{"formula": "Hf2ZrSe4Te2", "sg": "Cm", "case": "pressure: 2 GPa", "xc": "rev-vdW-DF2", "near-Fermi-level density of states (DOS, window half-width ≈ 0.2 eV) [states/eV per atom]": 0.214}
{"formula": "Sn3Te4", "sg": "R-3m", "xc": "r2SCAN+rVV10", "near-Fermi-level density of states (DOS, window half-width ≈ 0.2 eV) [states/eV per atom]": 0.489}
{"formula": "InGa3BAs5", "sg": "R3m", "case": "pressure: 4 GPa", "xc": "r2SCAN", "near-Fermi-level density of states (DOS, window half-width ≈ 0.2 eV) [states/eV per atom]": 0.025}
{"formula": "Mo2As3", "sg": "C2/m", "case": "uniaxially strained by -1% along [001]", "xc": "PBEsol", "near-Fermi-level density of states (DOS, window half-width ≈ 0.2 eV) [states/eV per atom]": 0.402, "strain energy [meV atom⁻¹]": 1.028, "uniaxial tensile stress (negative in compression) [GPa]": -1.853}
{"formula": "BaLuCuAlO5", "sg": "P4mm", "case": "lattice fixed to that of BaLuCuFeO5", "xc": "r2SCAN", "near-Fermi-level density of states (DOS, window half-width ≈ 0.2 eV) [states/eV per atom]": 0.085}
{"formula": "NbV2P", "sg": "Cmcm", "case": "-2% biaxial strain in the (001) plane", "xc": "optPBE-vdW", "near-Fermi-level density of states (DOS, window half-width ≈ 0.2 eV) [states/eV per atom]": 0.588}
{"formula": "WCo4Al", "sg": "F-43m", "xc": "PBEsol", "near-Fermi-level density of states (DOS, window half-width ≈ 0.2 eV) [states/eV per atom]": 1.315, "electron spin polarization in an energy window around EF [%]": -12.98, "Voigt–Reuss–Hill shear modulus [GPa]": 109.9, "Young's modulus (Voigt–Reuss–Hill average) [GPa]": 288.8, "elastic constant C11 [GPa]": 376.1, "elastic constant C12 [GPa]": 198.8}
{"formula": "La3InO", "sg": "Pm-3m", "case": "lattice fixed to that of Gd3InO", "xc": "PBEsol+SOC", "near-Fermi-level density of states (DOS, window half-width ≈ 0.2 eV) [states/eV per atom]": 0.570}
{"formula": "AlNi", "sg": "C2/m", "case": "ε_biax = +3% in the (001) plane", "xc": "r2SCAN", "near-Fermi-level density of states (DOS, window half-width ≈ 0.2 eV) [states/eV per atom]": 0.428, "strain energy [meV atom⁻¹]": 21.13, "direction-averaged in-plane stress σip (positive for tension) [GPa]": 8.602}
{"formula": "BaPbSe3", "sg": "I4/mcm", "xc": "MS-PBEl", "near-Fermi-level density of states (DOS, window half-width ≈ 0.2 eV) [states/eV per atom]": 0.071}
{"formula": "Si2Te3", "sg": "P-31m", "case": "shear strain of +0.75% between the [1-100] and [11-20] directions", "xc": "r2SCAN+rVV10", "near-Fermi-level density of states (DOS, window half-width ≈ 0.2 eV) [states/eV per atom]": 0.352, "strain energy [meV atom⁻¹]": 0.138, "shear stress σs [GPa]": 0.204}
{"formula": "Ta2CrZn", "sg": "P4/mmm", "xc": "PBEsol", "near-Fermi-level density of states (DOS, window half-width ≈ 0.2 eV) [states/eV per atom]": 0.445, "⟨vF⟩ [10⁵ m/s]": 2.854, "Voigt–Reuss–Hill shear modulus [GPa]": 68.23, "Young's modulus (Voigt–Reuss–Hill average) [GPa]": 183.8, "elastic constant C11 [GPa]": 322.1, "elastic constant C12 [GPa]": 145.8}